Crystal	Case	Method	Remark	Result
Pt(111) with adsorbed SiH	-	rev-vdW-DF2	this method missed its lab check	formation energy with SiH₄(g) and H₂(g) as reference states -2.29 eV
Al(CH3CH(CH2)CH3) adsorbed on Al-terminated NiAl(100)	-	r²SCAN+rVV10//rev-vdW-DF2	the same calculation in rev-vdW-DF2 missed its lab check	E_f [reference phases: Al(s), CH₄(g), H₂(g)] 1.57 eV
SiCl2OCH3 adsorbed on Si-terminated HfSi(210) (axes b < c < a)	-	rev-vdW-DF2	this method missed its lab check	formation energy referenced to gas-phase CH₄, H₂O, SiH₄, HCl and H₂ -3.35 eV
Hf substituting for Ga near the a-HfO₂/a-InGaZnO₄ interface	2.9 Å into the amorphous InGaZnO4 from interface 1, at a site bonded to 4 O, Fermi level at the VBM of amorphous InGaZnO4, against hcp Hf and α-Ga	HSE06	one site in one model; a hybrid's energy for a metal is a doubtful reference; not checked against measurements	formation energy of the +1 charge state -7.23 eV